We ran DD-RSH-CAM on Ag on Mo's site in 2H-MoS2 (P63/mmc) and found that its zero-phonon line for electron capture in charge state 0 is 0.88 eV, its Franck–Condon relaxation energy on electron trapping by the 0 charge state is 0.04 eV, its free-to-bound emission peak (radiative electron capture, initial q = 0) is 0.85 eV and its FWHM at room temperature of the luminescence from electron capture by a centre of charge 0 is 0.11 eV. We ran r2SCAN+rVV10 with HSE06 band edges on N on S's site in CdInAsS (R3m) (in the growth that favours it most) and found that its formation energy at the VBM for charge state 0 is 2.68 eV and its formation energy at the VBM for charge state -1 is 2.72 eV. We ran r2SCAN with HSE06 band edges on a vacancy on the zinc sublattice (VZn) in zinc(II) oxide (optimal growth conditions for forming the defect) (remark: further charges may be stable) and found that its formation energy at the VBM for charge state -2 is 6.61 eV. We ran r2SCAN+rVV10 with HSE06 band edges on a native strontium interstitial (Sr_i) in SrMg2Bi2 (P-3m1, No. 164) (remark: further charges may be stable) and found that its double donor level (2+/+) above Ev is 1.11 eV, its double donor level (2+/+) below Ec is 0.02 eV, its donor level (+/0) above Ev is 1.12 eV and its donor level (+/0) below Ec is 0.00 eV.